Calculated properties

We ran DFT-PBE on an indium substitutional on ruthenium in K2RuMoO6 (space group P4/mmm) (1 of 4 replaced) and found that its density of states within about 0.4 eV of the Fermi level is 0.371 states/eV per atom.

When neutral tin on the sulfur site (site 3 of 4) in SnMo3S8 (space group P-6m2) (36-atom host supercell) is calculated with GFN1-xTB (tight binding) (remark: doubtful: it relaxed to a cell whose proportions differ from the given one's by over 8%), the density of states within about 0.4 eV of the Fermi level is 0.300 states/eV per atom.

We ran PBE+D3 on neutral selenium on the tin site (next to 6 S) in ordered SnS1.75Se0.25 (space group R3m) (24-atom simulation cell, with respect to the elemental phases) (remark: doubtful: it includes the strain energy of another functional's geometry) and found that its defect formation energy is 2.2 eV.

We ran DFT-PBEsol on an oxygen substitutional on fluorine in PbFCl (space group Pmmn) (doped at 1 in 8, biaxially strained by -2% in the (100) plane) and found that its substitution energy is 3.3 eV.

We ran r2SCAN+D3(BJ) on a 2D form of BiSbTe3 (space group R3m) (thickness 1 layer) (remark: doubtful: it includes the strain energy of another functional's geometry) and found that its energy of formation is -0.1 eV/atom.

When TiGeSi2N4O2 (space group P1) is calculated with DFT-PBE, the energy of formation is -1.4 eV/atom.

When Na4Li2CdCl8 (space group I4/mmm) is calculated with PBE+D3(BJ), the computed band gap is 4.2 eV.

When Sn3Ge3Se3Te2S (space group Amm2) is calculated with DFT-PBE (remark: doubtful: it includes the strain energy of another functional's geometry), the energy of formation is -0.3 eV/atom.

We ran DFT-PBE on the (010) surface of TiTaAl4 (space group Amm2) (7.9 Å film) and found that its mean distance to the nearest neighbour is 2.754 Å, its distance between the film's outermost nuclei is 6.236 Å and its shortest distance between two atoms is 2.693 Å.

We ran DFT-PBE on an Ag2CuAl(11-20) slab (space group P3m1) (7.1 Å slab) and found that its work function is 4.3 eV.

We ran DFT-PBEsol on a fluorine substitutional on oxygen (site 2 of 6) in MgZn5O6 (space group P3m1) (1 of 18 replaced) and found that its lattice constant a is 3.263 Å, its lattice constant c is 15.71 Å, its mean distance from the doped site to its 4 nearest neighbours is 2.185 Å and its change in volume per atom is 1.790 %.

We ran DFT-PBE on an ordered In0.4Ga0.2Al0.4P(0 1 0) slab (space group Cm) (4.0 Å slab) and found that its ionization energy is 5.7 eV.

When a boron substitutional on carbon (site 1 of 3) in ordered Hf0.8Zr0.2C (space group R-3m) (20% B-doped) is calculated with DFT-r2SCAN, the density of states within about 0.4 eV of the Fermi level is 0.162 states/eV per atom.

We ran WC on ordered Hf0.5Zr0.5N (space group P-6m2) (remark: doubtful) and found that its mean Fermi velocity is 5.784 10⁵ m/s.

We ran rev-vdW-DF2 on B substituting for Ge in GeSb2S4 (space group R3m) (1 in 4) and found that its lattice constant a is 3.962 Å, its lattice constant c is 37.14 Å, its mean distance from the doped site to its 3 nearest neighbours is 1.830 Å and its change in volume per atom is 1.887 %.

When ordered W0.5Mo0.5Si2 (space group C2/m) is calculated with DFT-PBEsol, the volume is 13 Å³/atom.

When a 2D form of ordered W0.5Mo0.5STe (space group Cm) (thickness of 2 layers) is calculated with r2SCAN+D3(BJ), the computed band gap is 1.3 eV.

We ran PET-OMat-S (machine-learned potential) on Al substituting for Ga (site 6 of 6) in Ga6AsSb5 (space group Cm) (1 in 18) and found that its substitution energy is 0.0 eV.

When a 2D form of 3R-gallium monoselenide (thickness of 3 layers) is calculated with PBE0@PBE, the electron affinity is 3.5 eV. Experiment gives GaSe (phase not stated) an electron affinity of 3.35 eV.

We ran DFT-PBEsol on the (11-20) surface of rhombohedral Bi (space group R-3m) (9.2 Å film) (remark: doubtful: it includes the strain energy of another functional's geometry) and found that its surface energy is 0.4 J/m2. In experiments on Bi (phase not stated), the mean surface energy is 0.5 J/m² (513 K).

We ran DFT-HSE06 on the (110) surface of rock-salt CsF (space group Fm-3m) (17.1 Å film) and found that its electron affinity is 0.8 eV.

We ran DFT-PBE on Co2CrSi (space group Fm-3m) and found that its density of states within about 0.2 eV of the Fermi level is 0.547 states/eV per atom, its mean Fermi velocity is 1.982 10⁵ m/s, its spin polarisation near the Fermi level is 99.80 % and its largest spin moment on one atom is 1.935 μB.

We ran WC on the (110) surface of zinc-blende GaAs (space group F-43m) (8.0 Å film) and found that its computed smallest direct gap is 1.279 eV. As measured, bulk GaAs (F-43m) has a band gap of 1.43 eV (bulk).

When CuInO2 (space group R3m) is calculated with DFT-PBEsol, the density of states within about 0.2 eV of the Fermi level is 0.402 states/eV per atom and the mean Fermi velocity is 1.865 10⁵ m/s.